DFT (r2SCAN) gives Y2RhSi2 (C2/m) a density of states at the Fermi level of 0.40 per eV per atom. DFT (r2SCAN) gives Sc6As5Te (C2/m) a density of states at the Fermi level of 0.20 per eV per atom. DFT (r2SCAN) predicts that Cu7Ag2 (I4/mmm) has a density of states at the Fermi level of 0.28 per eV per atom. DFT (r2SCAN) predicts that Zr2O (Pnnm) has a density of states at the Fermi level of 0.39 per eV per atom. DFT (r2SCAN) predicts that Ga2Ni4Y3 (C2/m) has a density of states at the Fermi level of 0.59 per eV per atom. DFT (r2SCAN) gives Sc2GaAs (Cmcm) a density of states at the Fermi level of 0.43 per eV per atom. DFT (r2SCAN) predicts that Ti3VGe2C2 (P3m1) has a density of states at the Fermi level of 0.44 per eV per atom. DFT (r2SCAN) predicts that Y2LaSrS4 (P2/m) has a density of states at the Fermi level of 0.41 per eV per atom. DFT (r2SCAN) predicts that Zn4FeSc5 (P4/mmm) has a density of states at the Fermi level of 0.84 per eV per atom. DFT (r2SCAN) gives Pt2PdCa6 (Immm) a density of states at the Fermi level of 0.26 per eV per atom. DFT (r2SCAN) predicts that GaZn2PtRh4 (P4/mmm) has a density of states at the Fermi level of 0.90 per eV per atom. DFT (r2SCAN) gives PdV2C (P63/mmc) a density of states at the Fermi level of 0.75 per eV per atom. DFT (r2SCAN) predicts that AuPd2W (R-3m) has a density of states at the Fermi level of 0.90 per eV per atom. DFT (r2SCAN) gives Ni3La2 (Cmcm) a density of states at the Fermi level of 0.80 per eV per atom. DFT (r2SCAN) gives Ba2Al4Ge3Si (P-4m2) a density of states at the Fermi level of 0.35 per eV per atom. DFT (r2SCAN) gives FeMoTa (P4/nmm) a density of states at the Fermi level of 0.53 per eV per atom. DFT (r2SCAN) predicts that Al4GaAg2 (R-3m) has a density of states at the Fermi level of 0.34 per eV per atom. r2SCAN+U gives Mo17O47 (P1) a density of states at the Fermi level of 0.064 per eV per atom. DFT (r2SCAN) predicts that Ga2VTi3 (P-3m1) has a density of states at the Fermi level of 0.74 per eV per atom. DFT (r2SCAN) predicts that Co2NiZn (P4mm) has a density of states at the Fermi level of 0.62 per eV per atom. DFT (r2SCAN) predicts that Au4MgLa2Si3 (P-4m2) has a density of states at the Fermi level of 0.35 per eV per atom. DFT (r2SCAN) predicts that Pt6Ni5 (P1) has a density of states at the Fermi level of 0.79 per eV per atom. DFT (r2SCAN) predicts that Pb2TcTh6 (P-62m) has a density of states at the Fermi level of 0.94 per eV per atom. DFT (r2SCAN) predicts that Hf2CuN (Cmcm) has a density of states at the Fermi level of 0.35 per eV per atom.